PBEsol ΔSCF on r2SCAN+rVV10 geometries predicts that a surface O atom (bonded to H and Si, and to Hf of the adsorbate; level with the adsorbate-free surface's top heavy atom) beside the adsorbed product of the step O-Hf(NEtMe)3* + H2Se → O-Hf(NEtMe)2(SeH)* + HNEtMe (earlier: Hf(NEtMe)4 binds at O-H and loses NEtMe as HNEtMe) on (101)-oriented α-cristobalite SiO2 with a single-silanol surface concentration of 4.9 × 10¹⁴ cm⁻² (adsorbed at an areal density of 0.61/nm²) (remark: its lab check passed, but had no case like this; the product may have lower forms) has an O 1s BE (vs. E_vac of the adsorbate-free surface, one-point calibration to experiment) of 538.80 eV and an O 1s core-level shift with respect to the substrate line of 0.86 eV. transition-state theory on RPBE//r2SCAN+rVV10 predicts that the ligand transfer F* + AlCl(CH3)2 → CH3* + AlFCl(CH3), which hands CH3 to the added Al atom (originally bonded to 5 F) on α-AlF3(01-12) with an added AlF3 monomer (periodic surface cell, 1.92 nm² in area) (remark: r2SCAN+rVV10 missed its lab check on barriers; a higher saddle may lie on the way; the barrier may be largely the molecule's release from another site; the products lie above the transition state) has a log10 k (k in s⁻¹) at 150 °C, starting from the adsorbed state of -2.9, a log10 k (k in s⁻¹) at 250 °C, starting from the adsorbed state of 0.2 and a log10 k (k in s⁻¹) at 350 °C, starting from the adsorbed state of 2.3. optB88-vdW//rev-vdW-DF2 predicts that AlHBr2* → AlHBr* + Br* on Mo(110) (remark: this method puts whole depositions too far uphill; a bond is so stretched that an adsorbate may be little more than its pieces) has a ΔE_r (each adsorbed species calculated separately) of -0.59 eV. r2SCAN+rVV10 predicts that t-ZrO2:Sr (P42/nmc) with 6.25% Sr on the cation sublattice and 3.12% charge-compensating V_O on the O sublattice (in-plane cell vectors of the polar phase's (111) plane scaled by +2% biaxial strain, own orientation of lowest energy, one special quasi-random Zr30Sr2O62 cell) (remark: the tetragonal cell is distorted, and is tetragonal only on average) has a mass density ρ of 5.833 g/cm^3 and an effective polar phonon wavenumber of 185 cm-1. ωB97M-V//r2SCAN+rVV10 gives the reaction O-H* + Hf(NMe2)4 → O-Hf(NMe2)3* + HNMe2 (Hf(NMe2)4 = tetrakis(dimethylamido)hafnium) at a full inhibitor layer of methanethiol (bound by MeSH + OH* → CH3S* + H2O; 3.3 per nm²) on amorphous HfO2 surface with an OH density of 6.7 nm⁻² (1.19 nm² of surface per supercell) (remark: not checked against measurements; from a constrained structure, not a true saddle; one patch of a glass that a learned potential made) a ΔE_TS (vs. separated reactants) of -1.50 eV and an inhibitor-induced shift in transition-state energy (inhibited minus uninhibited surface, each at its best site) of 0.63 eV. RPBE gives Rh/Rh(111), single adatom at a B-type step with alternating Rh and Mg edge atoms (remark: the same calculation in r2SCAN+rVV10 missed its lab check on metal adatoms; the adatom is metastable, as it's lower once it enters or rearranges the surface; the added element's arrangement is assumed) an E_ads(step foot) relative to the gas-phase atom (negative = exothermic) of -4.387 eV. LDA gives antipolar Pbca-Hf0.5Zr0.5O2 with 12.5% of the host cations replaced by scandium and 12.5% by niobium (fully relaxed Hf12Zr12Sc4Nb4O64 supercell, one special quasi-random structure) (remark: not checked against measurements) a relative energy with respect to the ferroelectric Pca2_1 phase of -15.8 meV per formula unit. r2SCAN-D4/SMD//B3LYP-D4 predicts that the aqueous cleavage of the Ge-Ge bond of GeF3-GeH3 (a cluster model of germanium) by F⁻ (3 further explicit waters, etchant at 1 mol/L, associative path) (remark: this method missed its lab check; in ωB97M-V/SMD it lies below a neighboring minimum, so is no barrier from that side) has a relative Gibbs energy of TS4 (2 H transfers, 25 °C, separated reactants taken as zero) of 93.1 kJ/mol.